Calculated properties

a freestanding Hf0.5Zr0.5O2 membrane with (101) faces and 8 cation layers, derived from the polar oIII polymorph (Pca2_1) (2 × (F⁻ adsorbate on the positive side, substitutional F at an O site on the negative side) per 37 Å² cell, Hf and Zr occupying alternate planes, polar along c) was studied in r²SCAN+rVV10 (remark: not checked against measurements; it may have no barrier to the lower form; only metastable), where its film-center polar displacement along the bulk polar direction divided by the bulk polar displacement equals 182 %, its modulus of the in-plane polar displacement uIP (cations relative to anions, slab centre) equals 0.365 Å and its mid-film polar displacement δz (cations relative to anions, z toward the positive face) equals 0.381 Å.